Computed values

Task: estimate the the study of doping limits (r2SCAN, against HSE06's band edges) result for BaAc4P4S (No. 87).
Answer: p-type pinning level E_pin − E_VBM 0.74 eV and n-type doping limit below the conduction band minimum -0.57 eV

Q: What does the study of doping limits (r2SCAN+rVV10, against HSE06's band edges) give for Ga2SeS (R3m)?
A: The p-type pinning level E_pin − E_VBM is -0.64 eV, the n-type doping limit below the conduction band minimum is -0.09 eV and the higher of the two doping limits, each measured into the gap from its band edge is -0.09 eV.

Q: What does the study of doping limits (r2SCAN, against HSE06's band edges) give for CuAl5O8 (No. 216)?
A: The p-type pinning level E_pin − E_VBM is -0.15 eV and the n-type doping limit below the conduction band minimum is 4.14 eV.

Task: estimate the the study of doping limits (r2SCAN, against HSE06's band edges) result for Cu3PSe3S (Cm).
Answer: p-type pinning level E_pin − E_VBM -1.04 eV and n-type doping limit below the conduction band minimum 0.56 eV

Task: estimate the the study of doping limits (r2SCAN, against HSE06's band edges) result for Si4O7 (No. 145).
Answer: p-type pinning level E_pin − E_VBM 0.27 eV

Task: estimate the the study of doping limits (r2SCAN+rVV10, against HSE06's band edges) result for Ir2Si3S3 (R-3).
Answer: p-type pinning level E_pin − E_VBM -0.90 eV, n-type doping limit below the conduction band minimum 0.83 eV and higher of the two doping limits, each measured into the gap from its band edge 0.83 eV

Q: What does the study of doping limits (r2SCAN+rVV10, against HSE06's band edges) give for ordered Sr0.25Ca0.75Se (No. 221)?
A: The p-type pinning level E_pin − E_VBM is -0.48 eV, the n-type doping limit below the conduction band minimum is -1.19 eV and the higher of the two doping limits, each measured into the gap from its band edge is -0.48 eV.

Task: estimate the the study of doping limits (r2SCAN, against HSE06's band edges) result for Si3As4 (No. 215).
Answer: p-type pinning level E_pin − E_VBM -0.12 eV and n-type doping limit below the conduction band minimum -0.80 eV

Q: What does the study of doping limits (r2SCAN+rVV10, against HSE06's band edges) give for TeO3 (Pnma)?
A: The p-type pinning level E_pin − E_VBM is 1.17 eV and the n-type doping limit below the conduction band minimum is -2.04 eV.

Task: estimate the the study of doping limits (r2SCAN+rVV10, against HSE06's band edges) result for ordered Sn0.125Ge0.75Si0.125 (No. 121).
Answer: p-type pinning level E_pin − E_VBM -1.48 eV and n-type doping limit below the conduction band minimum -0.67 eV

Q: What does the study of doping limits (r2SCAN+rVV10, against HSE06's band edges) give for GaAlTe3 (No. 9)?
A: The p-type pinning level E_pin − E_VBM is -0.15 eV, the n-type doping limit below the conduction band minimum is 0.02 eV and the min(n-type doping limit below CBM, p-type doping limit above VBM) is -0.15 eV.

Q: What does the study of doping limits (r2SCAN, against HSE06's band edges) give for AuScO2 (No. 166)?
A: The p-type pinning level E_pin − E_VBM is -1.38 eV and the n-type doping limit below the conduction band minimum is 1.95 eV.

Q: What does the study of doping limits (r2SCAN, against HSE06's band edges) give for MgB12C2 (No. 74)?
A: The p-type pinning level E_pin − E_VBM is -0.01 eV and the n-type doping limit below the conduction band minimum is 0.59 eV.

Q: What does the study of doping limits (r2SCAN, against HSE06's band edges) give for Al4Si2C5 (No. 14)?
A: The p-type pinning level E_pin − E_VBM is 0.87 eV, the n-type doping limit below the conduction band minimum is 0.49 eV and the min(n-type doping limit below CBM, p-type doping limit above VBM) is 0.49 eV.

Task: estimate the the study of doping limits (r2SCAN+rVV10, against HSE06's band edges) result for BaCdZnAs2 (No. 67).
Answer: p-type pinning level E_pin − E_VBM -0.90 eV and n-type doping limit below the conduction band minimum -0.08 eV

Task: estimate the the study of doping limits (r2SCAN, against HSE06's band edges) result for SmBN2 (R-3c).
Answer: p-type pinning level E_pin − E_VBM 0.68 eV and n-type doping limit below the conduction band minimum -0.15 eV

Task: estimate the the study of doping limits (r2SCAN, against HSE06's band edges) result for Al2Si34C35O (No. 25).
Answer: p-type pinning level E_pin − E_VBM 0.67 eV, n-type doping limit below the conduction band minimum 0.58 eV and min(n-type doping limit below CBM, p-type doping limit above VBM) 0.58 eV

Q: What does the study of doping limits (r2SCAN+rVV10, against HSE06's band edges) give for KGaSe2 (No. 140)?
A: The p-type pinning level E_pin − E_VBM is -0.54 eV, the n-type doping limit below the conduction band minimum is 0.79 eV and the higher of the two doping limits, each measured into the gap from its band edge is 0.79 eV.

Task: estimate the the study of doping limits (r2SCAN, against HSE06's band edges) result for ordered Sn0.25Ge0.5Si0.25 (No. 122).
Answer: p-type pinning level E_pin − E_VBM -1.38 eV and n-type doping limit below the conduction band minimum -0.33 eV

Q: What does the study of doping limits (r2SCAN+rVV10, against HSE06's band edges) give for Se5S (C2)?
A: The p-type pinning level E_pin − E_VBM is -0.81 eV.

Task: estimate the the study of doping limits (r2SCAN, against HSE06's band edges) result for Cu2BeGeSe4 (No. 82).
Answer: p-type pinning level E_pin − E_VBM 0.01 eV and n-type doping limit below the conduction band minimum 0.59 eV

Task: estimate the the study of doping limits (r2SCAN+rVV10, against HSE06's band edges) result for ThOs4Sb12 (No. 204).
Answer: p-type pinning level E_pin − E_VBM -0.45 eV and n-type doping limit below the conduction band minimum 0.47 eV

Task: estimate the the study of doping limits (r2SCAN+rVV10, against HSE06's band edges) result for YBiSeS2 (No. 160).
Answer: p-type pinning level E_pin − E_VBM 0.14 eV and n-type doping limit below the conduction band minimum 0.31 eV

Q: What does the study of doping limits (r2SCAN, against HSE06's band edges) give for ordered Ba0.5Sr0.5TiO3 (No. 160)?
A: The p-type pinning level E_pin − E_VBM is 1.04 eV and the n-type doping limit below the conduction band minimum is -0.79 eV.